Computed values

1. Ga4 Mn1 Y1 [Pmma]: r2SCAN formation energy from the elements -0.39 eV/atom
2. C1 Ca1 I2 N2 Yb1 [Cm]: r2SCAN+rVV10 formation energy from the elements -1.34 eV/atom
3. Mg2 Rh1 Sc1 [Cmcm]: r2SCAN formation energy from the elements -0.44 eV/atom
4. POF3 [P-3m1]: r2SCAN+rVV10 formation energy from the elements -2.67 eV/atom
5. Br2 I1 Pa1 [Imm2]: r2SCAN+rVV10 formation energy from the elements -1.40 eV/atom
6. In1 Mg2 O6 V1 [R3]: r2SCAN formation energy from the elements -2.50 eV/atom
7. Ba1 Mg2 Pt3 [P6/mmm]: r2SCAN formation energy from the elements -0.81 eV/atom
8. Cu2CdB2O6 [P21/c]: r2SCAN formation energy from the elements -1.69 eV/atom
9. Al3 Pd1 Sr2 [P63/mmc]: r2SCAN formation energy from the elements -0.47 eV/atom
10. Ca1 Cu1 Ho1 S1 Se2 [Cmcm]: r2SCAN formation energy from the elements -1.80 eV/atom
11. Ag1 Pd2 Zn5 [I4/mmm]: r2SCAN formation energy from the elements -0.30 eV/atom
12. AmMo2O7F [P2/c]: r2SCAN formation energy from the elements -2.54 eV/atom
13. Au3 Cs2 Tl1 [Pmma]: r2SCAN formation energy from the elements -0.34 eV/atom
14. Hf1 Mg1 Rh1 Zn1 [F-43m]: r2SCAN formation energy from the elements -0.48 eV/atom
15. Na1 Ni2 S3 [P-3m1]: r2SCAN formation energy from the elements -0.67 eV/atom
16. Cs2 O4 Sn1 Sr1 [I-4]: r2SCAN formation energy from the elements -2.01 eV/atom